Simulation summary

Task: estimate the HSE06 hybrid DFT result for Os_{In} in bixbyite indium oxide (In site with 6 O ligands, mean bond length 2.18 Å, net spin moment 2 μB when the charge is +3 and 3 μB when it is +2, metastable geometry at charge +3).
Answer: ΔQ (+3/+2) 1.89 amu^½ Å and maximum displacement of any atom between the q = +3 and q = +2 geometries 0.13 Å

Q: What does HSE06 hybrid DFT give for interstitial H near the interface of HfSiO4 on Si(001) (0.6 Å into the Si from interface 1, the upper (001) face of Si against HfSiO4, bonded to 1 O at charge +1, bonded to 2 Hf at charge -1) (remark: one site in one model; one charge is only metastable; its depth differs with its charge; this method missed its lab check; includes rebonding)?
A: The ΔQ (+1/-1) is 12.3 amu^½ Å.

Task: estimate the DD-r2SCAN result for F on O's site next to a vacancy of Ga in beta-Ga2O3 (C2/m) (on the Ga site with 4 O neighbours at a mean 1.84 Å and the O site with 3 Ga neighbours at a mean 1.91 Å, net spin 3 μB at charge +1 and 2 μB at charge 0, in a metastable form at charge 0) (remark: the spin is unsure).
Answer: ΔQ (+1/0) 2.52 amu^½ Å and maximum displacement of any atom between the q = +1 and q = 0 geometries 0.15 Å

Task: estimate the HISS result for Sr_{Zr} in monoclinic zirconia (total spin moment of 0 μB in the 0 charge state and 1 μB in the -1 charge state, with a metastable structure in the 0 charge state) (remark: one charge is never the lowest (negative U)).
Answer: ΔQ (0/-1) 4.15 amu^½ Å and maximum displacement of any atom between the q = 0 and q = -1 geometries 0.56 Å

Task: estimate the HSE06 hybrid DFT result for Bi on Al's site in sapphire (Al2O3) (net spin 0 μB at charge +2 and 1 μB at charge +1).
Answer: ΔQ (+2/+1) 2.59 amu^½ Å and maximum displacement of any atom between the q = +2 and q = +1 geometries 0.15 Å

Q: What does HSE06 hybrid DFT give for P_{Si} in sinoite (disilicon dinitride oxide) (total spin moment of 1 μB in the -2 charge state and 0 μB in the -3 charge state, with a metastable structure in the -2 charge state) (remark: it has rearranged away from the named sites; one charge is never the lowest (negative U))?
A: The ΔQ (-2/-3) is 2.55 amu^½ Å and the maximum displacement of any atom between the q = -2 and q = -3 geometries is 0.32 Å.

Q: What does HSE06 hybrid DFT give for the (Ge_{Si} + C_{i}) complex in diamond cubic silicon (Fd-3m) (total magnetization (μB): 0 for q = 0, 1 for q = -1)?
A: The ΔQ (0/-1) is 1.83 amu^½ Å and the maximum displacement of any atom between the q = 0 and q = -1 geometries is 0.31 Å.

Task: estimate the HSE06 hybrid DFT result for the (Si_{C} + V_{C}) complex in carbon (C) (Fd-3m) (total magnetization (μB): 1 for q = +1, 2 for q = 0).
Answer: ΔQ (+1/0) 0.47 amu^½ Å and maximum displacement of any atom between the q = +1 and q = 0 geometries 0.08 Å

Task: estimate the HSE06 hybrid DFT result for near-interface H interstitial in Si3N4/Si(111) (5.4 Å from interface 1 in a-Si3N4, bonded to 1 N for q = +1 and to 1 Si for q = -1) (remark: one site in one model; its depth differs with its charge; this method missed its lab check; includes rebonding).
Answer: ΔQ (+1/-1) 4.7 amu^½ Å

Task: estimate the DD-r2SCAN result for the (S_{C} + C_{i}) complex in 4H-silicon carbide (C(h) site, total magnetization 1 μ_B (q = +1) and 0 μ_B (q = 0), metastable structure at q = +1) (remark: it has rearranged away from the named sites).
Answer: ΔQ (+1/0) 4.43 amu^½ Å and maximum displacement of any atom between the q = +1 and q = 0 geometries 0.65 Å

Q: What does DD-r2SCAN give for V_{Ti} in rutile (titanium dioxide) (total magnetization (μB): 2 for q = 0, 1 for q = -1) (remark: one charge is never the lowest (negative U); depends on the cell's size)?
A: The ΔQ (0/-1) is 5.91 amu^½ Å and the maximum displacement of any atom between the q = 0 and q = -1 geometries is 1.02 Å.

Task: estimate the HISS result for Ca on Al's site next to interstitial H in wurtzite AlN (P63mc) (net spin 1 μB at charge +1 and 0 μB at charge 0).
Answer: ΔQ (+1/0) 1.47 amu^½ Å and maximum displacement of any atom between the q = +1 and q = 0 geometries 0.14 Å

Q: What does HSE06 hybrid DFT give for vanadium incorporated on the gallium sublattice in zinc-blende gallium antimonide (F-43m) (total magnetization (μB): 2 for q = 0, 3 for q = -1)?
A: The ΔQ (0/-1) is 3.67 amu^½ Å and the maximum displacement of any atom between the q = 0 and q = -1 geometries is 0.21 Å.

Task: estimate the HSE06 hybrid DFT result for interstitial O near the interface of amorphous HfO2 on amorphous InGaZn4O7 (2.4 Å into the amorphous HfO2 from interface 1, bonded to 3 Hf + 1 O at charge +2, bonded to 4 Hf at charge -2) (remark: one site in one model; includes a wider rearrangement of the stack; the defect moves or rebonds away from this site; not converged with the cell's size; this method missed its lab check; includes rebonding).
Answer: ΔQ (0/-2) 24.2 amu^½ Å

Task: estimate the HSE06 hybrid DFT result for the (Mg_{Si} + Si_{N}) complex in beta-silicon nitride (P63/m) (N site with 3 Si ligands, mean bond length 1.73 Å, net spin moment 1 μB when the charge is 0 and 0 μB when it is -1, metastable geometry at charge -1).
Answer: ΔQ (0/-1) 1.80 amu^½ Å and maximum displacement of any atom between the q = 0 and q = -1 geometries 0.27 Å

Q: What does r2SCAN meta-GGA give for N on Ge's site next to interstitial O in diamond-cubic Ge (Fd-3m) (net spin 0 μB at charge +1 and 1 μB at charge 0) (remark: depends on the cell's size)?
A: The ΔQ (+1/0) is 5.53 amu^½ Å and the maximum displacement of any atom between the q = +1 and q = 0 geometries is 0.52 Å.

Q: What does DD-r2SCAN give for the (O_{N} + H_{i}) complex in wurtzite gallium nitride (total spin moment of 0 μB in the +2 charge state and 1 μB in the +1 charge state, with a metastable structure in the +2 charge state) (remark: one charge is never the lowest (negative U); the pair isn't bound at some charges)?
A: The ΔQ (+2/+1) is 3.97 amu^½ Å and the maximum displacement of any atom between the q = +2 and q = +1 geometries is 0.41 Å.

Task: estimate the DD-r2SCAN result for H_{i} in zinc-blende ZnS (F-43m) (total magnetization (μB): 0 for q = +1, 1 for q = 0) (remark: one charge is never the lowest (negative U)).
Answer: ΔQ (+1/0) 7.65 amu^½ Å and maximum displacement of any atom between the q = +1 and q = 0 geometries 2.28 Å

Q: What does r2SCAN meta-GGA give for Al_{Y} in cubic yttrium oxide (yttrium site having 6 oxygen neighbours, mean distance 2.28 Å, excess of spin-up over spin-down worth 0 μB at charge 0 and 1 μB at charge -1)?
A: The ΔQ (0/-1) is 2.69 amu^½ Å and the maximum displacement of any atom between the q = 0 and q = -1 geometries is 0.14 Å.

Q: What does HSE06 hybrid DFT give for Tc_{Ge} in tetragonal germanium dioxide (total magnetization (μB): 1 for q = +2, 2 for q = +1)?
A: The ΔQ (+2/+1) is 0.97 amu^½ Å and the maximum displacement of any atom between the q = +2 and q = +1 geometries is 0.07 Å.

Q: What does HSE06 hybrid DFT give for Al on Hf's site in HfO2 (Pca21) (net spin 1 μB at charge 0 and 0 μB at charge -1) (remark: the same atoms are lower as another defect)?
A: The ΔQ (0/-1) is 3.43 amu^½ Å and the maximum displacement of any atom between the q = 0 and q = -1 geometries is 0.20 Å.

Q: What does HISS give for Co_{Mg} in magnesium oxide (MgO) (Fm-3m) (total magnetization (μB): 3 for q = 0, 2 for q = -1)?
A: The ΔQ (0/-1) is 1.15 amu^½ Å and the maximum displacement of any atom between the q = 0 and q = -1 geometries is 0.09 Å.

Q: What does DD-r2SCAN give for the (Ge_{Si} + Sn_{Si}) complex in alpha-quartz silica (P3221) (total magnetization (μB): 0 for q = 0, 1 for q = -1) (remark: the same atoms are lower as another defect)?
A: The ΔQ (0/-1) is 6.03 amu^½ Å and the maximum displacement of any atom between the q = 0 and q = -1 geometries is 0.69 Å.

Q: What does HSE06 hybrid DFT give for a Ga vacancy near the interface of Al2O3 on As-terminated In0.5Ga0.5As(001) (2.4 Å into the In0.5Ga0.5As from interface 1, the upper As-terminated (001) face of In0.5Ga0.5As against Al2O3, at a site bonded to 4 As) (remark: one site in one model; the defect moves or rebonds away from this site; includes a wider rearrangement of the stack; not converged with the cell's size; this method missed its lab check; includes rebonding)?
A: The ΔQ (+1/-1) is 37.7 amu^½ Å.

Task: estimate the DD-r2SCAN result for Re on Ga's site in zinc-blende GaP (F-43m) (net spin 1 μB at charge +1 and 0 μB at charge 0).
Answer: ΔQ (+1/0) 0.98 amu^½ Å and maximum displacement of any atom between the q = +1 and q = 0 geometries 0.04 Å

Task: estimate the HSE06 hybrid DFT result for O_i near the interfaces of ZrO2 with a SiO2 interlayer on Si(001) (2.4 Å into the amorphous SiO2 from interface 3, the second interface of SiO2 with ZrO2, bonded to 2 Si at charge 0, bonded to 2 Si at charge -2) (remark: one site in one model; one charge is only metastable; the defect moves or rebonds away from this site; not converged with the cell's size; this method missed its lab check; includes rebonding).
Answer: ΔQ (0/-1) 6.8 amu^½ Å

Q: What does HSE06 hybrid DFT give for interstitial H near the interface of SiO2 on GaN(1-100) (0.1 Å into the amorphous SiO2 from interface 1, bonded to 1 O at charge +1, bonded to 1 Si at charge -1) (remark: one site in one model; its depth differs with its charge; this method missed its lab check; includes rebonding)?
A: The ΔQ (+1/-1) is 11.6 amu^½ Å.

Q: What does HSE06 hybrid DFT give for the As_Ga substitutional defect near the HfO2/GaAs(110) interface (depth 7.1 Å in GaAs from interface 2, the lower (110) GaAs face in contact with HfO2, bonded to 4 As) (remark: one site in one model; one charge is only metastable; this method missed its lab check; includes rebonding)?
A: The ΔQ (0/-2) is 13.1 amu^½ Å.

Q: What does HSE06 hybrid DFT give for O_i point defect near the interface of a-HfO2 on a-In2O3 (6.9 Å from interface 1 in a-In2O3, bonded to 2 O for q = +2 and to 4 In for q = -2) (remark: one site in one model; the glass itself may hold the carrier; its depth differs with its charge; this method missed its lab check; includes rebonding)?
A: The ΔQ (+2/0) is 17.4 amu^½ Å.

Task: estimate the HSE06 hybrid DFT result for Mg_{Al} in rhombohedral lanthanum aluminate (total magnetization (μB): 3 for q = +2, 2 for q = +1).
Answer: ΔQ (+2/+1) 2.74 amu^½ Å and maximum displacement of any atom between the q = +2 and q = +1 geometries 0.17 Å

Task: estimate the HSE06 hybrid DFT result for O_i point defect near the interface of a-SiO2 on a-InGaZnO4 (a-InGaZnO4, distance to interface 1: 5.7 Å, bonded neighbors at q = +2: 1 In, 1 O, 1 Zn, at q = -2: 2 Ga, 1 In, 1 Zn) (remark: one site in one model; a metastable level; the glass itself may hold the carrier; the defect moves or rebonds away from this site; this method missed its lab check; includes rebonding).
Answer: ΔQ (0/-1) 24.3 amu^½ Å

Task: estimate the HSE06 hybrid DFT result for H_i near the amorphous-Al2O3/β-Ga2O3(-201) heterointerface (0.2 Å into the β-Ga2O3 from interface 1, bonded to 1 O at charge +1, bonded to 3 Al at charge -1) (remark: one site in one model; one charge is only metastable; includes a wider rearrangement of the stack; not converged with the cell's size; this method missed its lab check; includes rebonding).
Answer: ΔQ (+1/-1) 15.2 amu^½ Å